Calculated properties

When Ge7Sb in #160 is calculated with r²SCAN+SOC (remark: doubtful: the k-mesh, or the interpolation on it, may be too coarse), the density of electronic states g(E) within roughly 0.4 eV on either side of the Fermi level is 0.579 states/eV per atom.